Calculated properties

At the DFT-r2SCAN level, Al on the Y site in bixbyite Y$_{2}$O$_{3}$ (charge +1, C1 but nearly C2 symmetry, atom: the defect's Al, with 4 O as neighbours) shows an on-site force constant along the stiffest axis (all other atoms fixed) of 19.0 eV/Å², a middle eigenvalue of the on-site force-constant matrix with all other atoms held fixed of 16.3 eV/Å² and an on-site force constant along the softest direction (all other atoms fixed) of 15.5 eV/Å². At the DFT-r2SCAN level, C on O's site next to F on O's site in HfO2 (space group Pca21) (charge +1, at a 3-fold site of O, C1 symmetry, atom: the defect's C, with 1 O and 4 Hf as neighbours) (remark: the structure may be metastable in r2SCAN) shows an on-site force constant along the stiffest axis (all other atoms fixed) of 26.8 eV/Å², a middle eigenvalue of the on-site force-constant matrix with all other atoms held fixed of 13.1 eV/Å² and an on-site force constant along the softest direction (all other atoms fixed) of 8.59 eV/Å².